Simulation summary

amorphous indium gallium oxide with an atomic In:Ga ratio of 1:2, O atom (bonded to 2 In and 1 Ga; 3.52 Å from the defect) at interstitial H (charge -1; as a hydroxyl; nearest metals In at 2.4 Å, In at 2.7 Å, In at 2.7 Å, In at 2.8 Å and In at 3.0 Å) | LAK on r²SCAN geometries (remark: such values missed their lab check; a learned potential made the glass; it may ionize in a larger cell; metals trap two of the electrons, and in HSE06 such forms are almost never as stable as charge +1; includes a lasting rearrangement of the glass) | quadrupole coupling C_Q of ¹⁷O: 4.62 MHz
amorphous In-Ga-Zn-O (In:Ga:Zn = 1:4:1), O atom (neighbours Ga at 1.83 Å (which has 4 O), Ga at 1.89 Å (4 O), Ga at 1.92 Å (4 O); 2.22 Å from the defect) at an O vacancy (charge +2; the missing O was bonded to 3 Ga; nearest metals Ga at 2.0 Å, Ga at 2.1 Å, Ga at 2.2 Å, Ga at 2.9 Å and Ga at 3.5 Å) | LAK on r²SCAN geometries (remark: such values missed their lab check; a learned potential made the glass; includes a lasting rearrangement of the glass) | quadrupole coupling C_Q of ¹⁷O: 6.32 MHz | field-gradient asymmetry η: 0.26
amorphous indium zinc oxide with an atomic In:Zn ratio of 1:2, O atom (bonded to 3 In and 1 Zn; 3.14 Å from the defect) at an O vacancy (charge 0; the missing O was bonded to 4 In; nearest metals In at 1.7 Å, In at 1.8 Å, In at 2.5 Å, Zn at 2.9 Å and In at 2.9 Å) | LAK on r²SCAN geometries (remark: such values missed their lab check; a learned potential made the glass; includes a lasting rearrangement of the glass) | quadrupole coupling C_Q of ¹⁷O: 2.32 MHz
a-InGaZnO4 cooled at a rate of 3 × 10¹² K/s, O atom (neighbours Ga at 1.91 Å (which has 4 O), In at 2.20 Å (4 O), In at 2.22 Å (6 O), In at 2.25 Å (5 O); 2.92 Å from the defect) at an O vacancy holding two H (charge 0; as two H on metals; the missing O was bonded to 3 Ga; nearest metals Ga at 1.6 Å, Ga at 2.1 Å, Ga at 2.8 Å, Ga at 2.9 Å and Zn at 3.3 Å) | LAK on r²SCAN geometries (remark: such values missed their lab check; a learned potential made the glass; includes a lasting rearrangement of the glass; the sign means little, as η is near 1) | quadrupole coupling C_Q of ¹⁷O: 2.41 MHz | field-gradient asymmetry η: 0.95
amorphous In-Ga-Zn-O (In:Ga:Zn = 4:2:3), O atom (bonded to 2 In and 1 Ga; 3.87 Å from the defect) at an O vacancy holding one H (charge +1; as H on metal; the missing O was bonded to 1 In, 1 Ga and 2 Zn; nearest metals Ga at 1.7 Å, Zn at 2.1 Å, In at 2.5 Å, Zn at 2.8 Å and Zn at 3.5 Å) | DFT-r2SCAN (remark: such values missed their lab check; a learned potential made the glass) | quadrupole coupling C_Q of ¹⁷O: -4.30 MHz | field-gradient asymmetry η: 0.87
amorphous In-Ga-Zn oxide (In:Ga:Zn = 2:1:1), O atom (bonded to 4 In at 2.08 to 2.36 Å), defect-free, quenched sample 1 | HSE06 on r²SCAN geometries (remark: such values missed their lab check; a learned potential made the glass; the sign means little, as η is near 1) | quadrupole coupling C_Q of ¹⁷O: -1.97 MHz
amorphous Ga2O3 (a-Ga2O3), O atom (bonded to 3 Ga at 1.86 to 1.89 Å) (the 3rd highest in coupling of 3 such), defect-free quenched configuration #1 | LAK on r²SCAN geometries (remark: such values missed their lab check; a learned potential made the glass) | quadrupole coupling C_Q of ¹⁷O: 4.94 MHz
amorphous In-Ga-Zn-O (In:Ga:Zn = 3:1:2), O atom (bonded to 2 In and 1 Zn; 3.40 Å from the defect) at interstitial H (charge +1; as a hydroxyl; nearest metals Zn at 2.3 Å, Ga at 2.4 Å, Zn at 2.7 Å, In at 2.8 Å and Ga at 2.9 Å) | LAK on r²SCAN geometries (remark: such values missed their lab check; a learned potential made the glass) | quadrupole coupling C_Q of ¹⁷O: 4.81 MHz